| Formula | Space group | Case | Functional | Remark | Result |
|---|---|---|---|---|---|
| 4H-SiC | - | complex formed by a P atom occupying a C lattice site and a Ti atom occupying a Si lattice site, most stable geometry for each charge state | DFT-HSE06 | not checked against measurements | relaxation volume ΔV_rel of the +1 charge state, Fermi energy at the valence band edge 15.0 Å3; relaxation volume for q = +1, EF at the CBM 15.4 Å3; dΔE_f/dε for (001) in-plane biaxial strain (positive in tension), q = +1, εF = 0 at the VBM -573 meV/%; formation energy strain slope, uniaxial tension ∥ [100], q = +1, EF − E_VBM = 0 -227 meV/% |
| wurtzite GaN | - | Pd atom occupying a Ga lattice site, q = -1, S = 1, approx. Cs point group | r2SCAN on HSE06 geometries | - | sum of Ga atomic spin populations 0.05 electrons; sum of N atomic spin populations 0.82 electrons; sum of Pd atomic spin populations 1.13 electrons |
| CaF2 | Fm-3m | Zn_i migration, path: the lowest for long-range travel, charge 0 | DFT-r2SCAN | an unconfirmed saddle; it may have changed its form; not checked against measurements | Em at +2% biaxial (001) in-plane strain, most favourable orientation 0.923 eV; Em under [110] uniaxial stress at +1% strain (most favourable orientation) 0.989 eV |
| (101) face of α-cristobalite (SiO2) bearing 4.9 single silanols (≡Si–OH) per square nanometre | - | reaction B-O-H* + TiCl4 → B-O-TiCl3* + HCl (next cycle's ligand exchange; following O-H* + BCl3 → O-BCl2* + HCl and then O-BCl2* + H2O → O-BCl(OH)* + HCl and then O-BCl(OH)* + H2O → O-B(OH)2* + HCl; the grafted B is bonded to one O of the surface), simulation cell of area 1.63 nm² | RPBE//r2SCAN+rVV10 | not checked against measurements | initial-state adsorption energy ΔE_ads (negative if energetically favourable) 0.52 eV; final-state energy with the by-product desorbed, referenced to the isolated reactants 0.69 eV; reaction energy from separated reactants to separated products at the most favorable site found 0.60 eV; E(adsorbed products before desorption) − E(separated reactants) 0.98 eV; E_des of the gas-phase product -0.29 eV |
| amorphous In-Ga-Zn-O (In:Ga:Zn = 1:3:2) | - | O atom (neighbours Zn at 1.84 Å (which has 3 O), Ga at 1.94 Å (5 O), In at 2.19 Å (6 O); 2.63 Å from the defect) at interstitial H (charge -1; as H on metal; nearest metals Zn at 1.8 Å, In at 2.0 Å, Zn at 2.0 Å, Ga at 3.1 Å and Zn at 3.6 Å) | LAK on r2SCAN geometries | such values missed their lab check; a learned potential made the glass; usually not the lowest form at this charge; includes a lasting rearrangement of the glass; the sign means little, as η is near 1 | ¹⁷O quadrupole coupling C_Q (eQV_zz/h) -3.89 MHz; EFG asymmetry parameter η 0.87 |
| product complex of the gas-phase ligand exchange Cu(dmap)2 + AlH(CH3)2 → CuH(dmap) + Al(dmap)(CH3)2 | - | doublet; dmap: 1-dimethylamino-2-propoxide | PW6B95-D3(BJ)//ωB97X-D3(BJ) | not checked against measurements | relative enthalpy ΔH at 298 K (isolated reactants taken as zero) -257.6 kJ/mol |
| zinc-blende SiGe | - | Ni atom occupying a Si lattice site, an ordered alloy, charge -2, spin 1, about C3v symmetry, nucleus: Si with 4 Ge at 2.38 to 2.41 Å, 4.02 Å from the atom with the most spin, mean of 3 alike | DFT-HSE06 | - | N↑ − N↓ in the atom's Voronoi cell 0.001 electrons; spin-up minus spin-down s occupation in the atom's PAW sphere -0.001 electrons; l = 1 component of the spin population in the atom's PAW sphere -0.002 electrons; d-orbital spin population in the atom's PAW sphere 0.001 electrons |
| HfO2, orthorhombic, space group Pbcn (No. 60) | - | in-plane lattice fixed to the polar phase's (101) plane at +3% biaxial strain, most stable orientation of this phase | DFT-r2SCAN | not checked against measurements | ΔE relative to the polar Pca2_1 film -40.6 meV per formula unit |
| bixbyite In2O3 | Ia-3 | Ag atom occupying an In lattice site, charge -1, spin 1/2, on the In site with 6 O at a mean 2.19 Å, about C2 symmetry, nucleus: In with 6 O at 2.14 to 2.24 Å, 3.77 Å from the atom with the most spin, mean of 2 alike | DD-PBE0 on HSE06 geometries | - | N↑ − N↓ in the atom's Voronoi cell 0.001 electrons |
| clean Ru(0001) surface | - | band of the skeletal bend at CH bonded to two C and Ru (mixed with the skeletal bend at Ru bonded to five C and three Ru; bend of CH bonded to two C and Ru; the highest in wavenumber of 3 such; 2 modes per cell) at the reacting site after the step RuCp2 → Ru(C5H5)* + C5H5*, simulation cell of 1.0 nm² | DFT-PBEsol | such values missed their lab check in r2SCAN+rVV10; the product may have lower forms | intensity-weighted ⟨ν̃_harm⟩ 799 1/cm |
| amorphous In-Ga-O with In:Ga = 2:1 | - | O atom (bonded to 3 In and 1 Ga; 3.18 Å from the defect) at two interstitial H from a split H2 (charge 0; as one H on metal and a hydroxyl; the metals nearest to either H are In at 1.8 Å, Ga at 2.6 Å, In at 2.7 Å, In at 2.7 Å and In at 2.8 Å) | LAK on r2SCAN geometries | such values missed their lab check; a learned potential made the glass | ¹⁷O quadrupole coupling C_Q (eQV_zz/h) 2.16 MHz |
| β-Si3N4 | - | complex formed by O at an interstitial site and O at an interstitial site, total spin moment of 0 μB in the 0 charge state and 1 μB in the -1 charge state, with a metastable structure in the 0 charge state | DFT-r2SCAN | from an extrapolated curve; such values missed their lab check | Franck–Condon energy EFC in final charge state 0, from the ground-state geometry of initial charge state -1 0.98 eV; HR factor, q = 0, starting at the q = -1 geometry 19 |